Within RPBE at r²SCAN's lattice, a B–vacancy defect pair (B_Si–Va_O) in hafnon (HfSiO4) (charge state 0, Cs symmetry) is found to have an average B–O bond length over 3 bonds to the defect B of 1.399 Å. Within PBEsol at r²SCAN's lattice, B on Mg's site next to Li on Mg's site in MgO [Fm-3m] (charge 0, Cs symmetry) is found to have an average B–O bond length over 3 bonds to the defect B of 1.412 Å and an average Li–O bond length over 2 bonds to the defect Li of 1.992 Å.